With r2SCAN, we obtain for Sr2YLaIr (P4/mmm) a formation energy of -0.05 eV/atom.
Calculations on Sc2O3 (R-3) with LDA (remark: doubtful: it includes the strain energy of another functional's geometry) yield a formation energy of -3.87 eV/atom. Measurements on Sc2O3 (Ia-3) find a formation enthalpy of -1870 kJ/mol.
Calculations on LiHfPdIn (F-43m, cubic) with PBEsol yield a formation energy of -0.57 eV/atom.
Calculations on RbAg3Te2 (P-3m1, trigonal) with LDA (remark: doubtful: it relaxed to a cell whose proportions differ from the given one's by over 8%) yield a formation energy of -0.18 eV/atom.
Calculations on SrPd2In5 (Immm) with MACE-MPA-0 (machine-learned potential) yield a formation energy of -0.47 eV/atom.
Calculations on Zr8As3P (I4mm, tetragonal) with MACE-MPA-0 (machine-learned potential) yield a formation energy of -0.91 eV/atom.
Calculations on ScAsO4 (Cmmm) with WC yield a formation energy of -2.18 eV/atom.
Calculations on CdHgSSe (P3m1, trigonal) with PBEsol+D3(BJ) yield a formation energy of -0.39 eV/atom.
Calculations on La2Se3 (lanthanum(III) selenide) (R-3c, rhombohedral) with PBEsol yield a formation energy of -1.92 eV/atom. Measurements on La2Se3 (I-43d) find a formation enthalpy of -933.5 kJ/mol.
With r²SCAN+D4, we obtain for Cu3AsSe4 (P-43m, cubic) a formation energy of -0.17 eV/atom. Experimentally, Cu3AsSe4 (I-42m) has a formation enthalpy of -157.2 kJ/mol (298 K, EMF).
Calculations on Mg3Sn2Te5 (C2/m) with rev-vdW-DF2 (remark: doubtful: it includes the strain energy of another functional's geometry) yield a formation energy of -0.62 eV/atom.
Calculations on Cs2SrSn2Se3S (Cm, monoclinic) with HSE06 yield a formation energy of -1.17 eV/atom.
With HSE06+D3(BJ), we obtain for YZnPS (R-3m) a formation energy of -1.41 eV/atom.
With rVV10, we obtain for SnCdTe2 (P3m1, trigonal) a formation energy of -0.18 eV/atom.
With PET-MAD-S 1.6 (machine-learned potential), we obtain for RhCuAl4 (P4/mcc) a formation energy of -0.40 eV/atom.
Calculations on Zn2HgSTe2 (Imm2, orthorhombic) with PBEsol yield a formation energy of -0.36 eV/atom.
With vdW-DF2, we obtain for BaSrAg2P2 (P-3m1, trigonal) a formation energy of -0.82 eV/atom.
With LDA, we obtain for Mn2Bi (P4/nmm, tetragonal) (remark: not the ground state; doubtful: it includes the strain energy of another functional's geometry) a formation energy of 0.80 eV/atom.
Calculations on Li3Cr2MoO6 (C2/m, monoclinic) with r2SCAN (remark: doubtful) yield a formation energy of -2.26 eV/atom.
With RPA@PBEsol, we obtain for V2NbMo (P4/mmm, tetragonal) (remark: doubtful: it includes the strain energy of another functional's geometry) a formation energy of -0.02 eV/atom.
With LDA, we obtain for LiAl2TaO6 (Pnnm, orthorhombic) (remark: doubtful: it includes the strain energy of another functional's geometry) a formation energy of -3.15 eV/atom.
With MACE-MPA-0 (machine-learned potential), we obtain for VTaCN (P-6m2, hexagonal) a formation energy of -0.63 eV/atom.
Calculations on LaCuTe (P-6m2, hexagonal) with PET-OMat-S (machine-learned potential) yield a formation energy of -0.78 eV/atom.
With HSE06+D3(BJ), we obtain for Bi3S3Se2 (I4/mmm, tetragonal) a formation energy of -0.15 eV/atom.